DFT results

[r2SCAN] Hf5Zn4 (I4/mmm): enthalpy of formation = -0.23 eV/atom